Simulation summary

Calculations on Y₂Rh₃Au (space group R3̄m, #166) with r2SCAN yield a quadrupole coupling size (Au) of 329 MHz and a highest NQR line (Au) of 164 MHz.

Calculations on La₂Au₃As₃ (space group P6₃/mcm, #193) with r2SCAN+rVV10 yield a quadrupole coupling size (Au) of 593 MHz and a highest NQR line (Au) of 300 MHz.

Calculations on BaPtAuAs₂ (space group P4/nmm, #129) with r2SCAN yield a quadrupole coupling size (Au) of 29.9 MHz and a highest NQR line (Au) of 14.9 MHz.

Calculations on PdAuZn (space group I4mm, #107) with r2SCAN yield a quadrupole coupling size (Au) of 41.1 MHz and a highest NQR line (Au) of 20.5 MHz.

Calculations on Ca₂Ni₄IrSb₃ (space group P4̄m2, #115) with r2SCAN yield a quadrupole coupling size (Ir) of 52.9 MHz and a highest NQR line (Ir) of 26.4 MHz.

With r2SCAN, we obtain for Zr4Ir (space group I4/m) a quadrupole coupling size (Ir) of 195 MHz and a highest NQR line (Ir) of 97.6 MHz.

Calculations on ZnAuTe₂ (space group I4̄2d, #122) with r2SCAN+rVV10 yield a quadrupole coupling size (Au) of 28.4 MHz and a highest NQR line (Au) of 14.2 MHz.

With r2SCAN, we obtain for Sr4AuN (space group I41/a) a quadrupole coupling size (Au) of 114 MHz and a highest NQR line (Au) of 56.9 MHz.

Calculations on NiIrCu (space group Cmcm, #63) with r2SCAN yield a quadrupole coupling size (Ir) of 25.8 MHz, a highest NQR line (Ir) of 13.6 MHz and a field gradient's asymmetry (Cu) of 0.26.

With r2SCAN, we obtain for LaIrZn (space group Pnma, #62) a quadrupole coupling size (Ir) of 419 MHz and a highest NQR line (Ir) of 230 MHz.

Calculations on Sr₂Pt₃ZnAl₄ (space group P4̄m2, #115) with r2SCAN yield a quadrupole coupling size (Zn) of 0.247 MHz and a highest NQR line (Zn) of 0.074 MHz.

With r2SCAN, we obtain for RbIrPbH₆ (space group P3m1, #156) a quadrupole coupling size (Ir) of 157 MHz, a highest NQR line (Ir) of 78.5 MHz, a field gradient Vzz (Pb) of 6.33 ×10²¹ V/m² and a field gradient's asymmetry (Pb) of 0.00.